Q: What does DFT-PBEsol give for the (110) facet of FeNi₄Pd in C2/m (thickness t = 9.6 Å)?
A: The work function φ is 4.82 eV.

Task: estimate the DFT (r2SCAN) result for the (010) facet of Al₇Ga₂W₂ in C2/m (thickness t = 12.2 Å).
Answer: work function φ 4.07 eV

Q: What does TM give for a (101̄0) slab of PbYbZn (ca. 8 Å thick, outermost zinc exchanged for lithium)?
A: The work function φ is 3.64 eV.

Q: What does DFT (r2SCAN) give for the (100) surface of Y2Sc2CSn2 in I4/mmm (11.2 Å film)?
A: The work function φ is 3.47 eV.

Task: estimate the DFT (r2SCAN) result for the (100) facet of BCo₂Ni in I4̄ (thickness t = 8.4 Å).
Answer: work function φ 4.51 eV

Task: estimate the DFT-PBEsol result for the (100) facet of Ag₂LaSi₂ in I4/mmm (thickness t = 4.3 Å).
Answer: work function φ 3.76 eV

Task: estimate the r2SCAN+SOC result for the (11-20) surface of TiTaNb2C3 in R3m (6.2 Å film).
Answer: work function φ 3.51 eV

Task: estimate the hybrid DFT (HSE06) result for a (001) slab of Co₂Ni (around 10 Å thick, {100} surface in the parent cubic setting, substitutional Ru on the outermost Co sites) (remark: doubtful).
Answer: work function φ 4.65 eV